Simulation summary

compound  symmetry  case  method  remark  result
epsilon-Bi2O3  Pccn  +3% biaxial strain in the (100) plane, other dimensions held  MACE-MPA-0 (machine-learned potential)  doubtful: it relaxed to a cell whose proportions differ from the given one's by over 8%  strain energy 10.71 meV/atom; mean in-plane stress σ∥ (positive = tensile) 2.568 GPa
h-boron nitride  -  +3% shear strain between [0001] and [1-100]  GFN1-xTB (tight binding)  -  strain energy 0.008 meV/atom; shear stress component 0.010 GPa